First-principles data

scheelite-type LaAsO4 was studied in r2SCAN, where its static dielectric constant ε0 equals 14.5.
Within r2SCAN, Ga9Al7O24 (P1) is found to have a donor level depth EC − ED (hydrogenic model) of 31.9 meV, an effective Bohr radius of a hydrogenic donor of 16.4 Å and an effective static dielectric constant seen by a point charge of 13.6.